DFT results

r2SCAN+U gives tetragonal MnFeO2 in I-42d a volume of 13 Å³/atom.
r2SCAN+rVV10 predicts that rhombohedral NaBaTiTaO6 in R3m has a volume of 12 Å³/atom.
DFT (r2SCAN) gives monoclinic SrCaMgAl3Si3P in Pm a volume of 22 Å³/atom.
DFT (r2SCAN) predicts that zeta-V4C3 has a volume of 10 Å³/atom.
DFT-PBEsol predicts that hexagonal Ti4SiP3 in P-6m2 has a volume of 15 Å³/atom.
r2SCAN+rVV10 predicts that monoclinic Ag3AlTe3 in P21 has a volume of 28 Å³/atom.
DFT (r2SCAN) gives orthorhombic KInTe in Pnma a volume of 39 Å³/atom.
r2SCAN+rVV10 predicts that rhombohedral Y3C12P2 in R-3m has a volume of 13 Å³/atom.